AlSc4SeS2 (P2/m) by r²SCAN+rVV10 → ΔHf -1.60 eV per atom
In2Li2SiS6 (Cc) by r²SCAN+D3(BJ)-ATM → ΔHf -1.11 eV per atom